Calculated properties

At the DFT-r2SCAN level, W on Si's site near the interface of SiO2 on Si3N4 (1.2 Å into the amorphous SiO2 from interface 2, at a site bonded to 1 N + 3 O) (remark: one site in one model; the same calculation in HSE06 missed its lab check) shows a transition level above valence band of amorphous Si3N4 (+1/0) of 1.25 eV.